{"compound": "Y6UO12", "space_group": "R-3", "method": "r²SCAN", "density of states effective mass for electrons [mₑ]": 21, "effective density of states at the conduction band edge at 300 K [cm⁻³]": 2.5e+21, "energy offset of the second conduction band from the first [eV]": 0.72, "hole effective mass m_p* [mₑ]": 4.3, "DOS effective mass m*_DOS (holes) [mₑ]": 12, "effective density of states for holes at T = 300 K [cm⁻³]": 1.1e+21}